Computed values

When a neutral Pd vacancy (5-fold site) in Y2Pd3CuGa4 (P-4m2) (30-atom cell, from the pure elements) is calculated with r²SCAN, the formation energy is 1.7 eV.
We ran HSE on Ag₄Hf₂S₄TeSe (#8) and found that its calculated band gap is 1.8 eV.
When HfWAg (#129) is calculated with r²SCAN, the density of states within about 0.4 eV of the Fermi level is 0.434 states/eV per atom.
We ran GGA-PBEsol on neutral antisite magnesium on the indium sublattice (Mg_{In}) (site 4 of 4) in SrMg₂In₉ (#123) (cell size N_atoms = 24) and found that its density of states within about 0.4 eV of the Fermi level is 0.442 states/eV per atom.
We ran r2SCAN+rVV10 on Ru₂Ir₃Co₂ (#12) and found that its magnetic moment is 0.6 μB/atom.
When a (100) slab of ScPt₂Si₂ (#129) (9.7-Å-thick slab) is calculated with GGA-PBEsol, the density of states within about 0.2 eV of the Fermi level is 0.593 states/eV per atom.
When mercury-site bismuth (Bi_{Hg}) in montroydite (mercuric oxide) (substitution level 1/16) is calculated with HSE06+D3(BJ), the calculated widest gap near the Fermi level is 1.111 eV and the calculated gap between filled and empty levels is 0.000 eV. Experiment gives undoped HgO (montroydite, Pnma) a band gap of 1.9 eV.
When a neutral vacancy on the sulfur sublattice (V_{S}) in NaMgSO₄F (#15) (cell size N_atoms = 32) is calculated with r²SCAN, the mean outward shift of the defect site's first shell of neighbours is -0.195 Å and the largest shift of a host atom is 0.280 Å.
When Ti₄FeRu₃Al₈ (#215) is calculated with r²SCAN, the volume is 14 Å³/atom.
When Sc₄FeTe (#15) is calculated with GGA-PBEsol, the elastic Debye temperature is 263.6 K.
We ran EV93 on YSeO₃F (#11) and found that its calculated band gap is 4.4 eV.
When a sheet of RhGaSe3 (P21/m) (2 layers) is calculated with rVV10, the electron affinity is 4.9 eV.
When the (100) surface of Pd3Au2AgSn6 (C2/m) (19.8 Å film) is calculated with r²SCAN, the mean distance to the nearest neighbour is 2.738 Å, the distance between the film's outermost nuclei is 19.02 Å and the shortest distance between two atoms is 2.608 Å.
We ran r²SCAN on VFe₂C (#33) (remark: doubtful) and found that its volume is 10 Å³/atom.
We ran rev-vdW-DF2 on neutral antisite arsenic on the gallium sublattice (As_{Ga}) (site 4 of 6) in Ga₆NPAs₄ (#8) (cell size N_atoms = 36) and found that its calculated widest gap near the Fermi level is 0.400 eV and its calculated gap between filled and empty levels is 0.400 eV.
We ran PET-MAD-S 1.6 (machine-learned potential) on Pd₂PtGe₂ (#36) and found that its formation energy is -0.4 eV/atom.